First-principles data

trimethylsilylated α-cristobalite SiO2(101) (2.4 OSiMe3/nm², 2.4 OH/nm²), C atom (in a molecule with no bond to the surface; bonded to 3 H and C; one of 4 alike) of intact adsorbed Si(OEt)4, coverage 0.61 per nm² by PBEsol ΔSCF on r2SCAN+rVV10 geometries (remark: not checked against measurements; one of several forms of this termination) -> shift in C 1s core-electron binding energy from that of C bonded to 3 H and C in gas-phase Si(OEt)4 -0.78 eV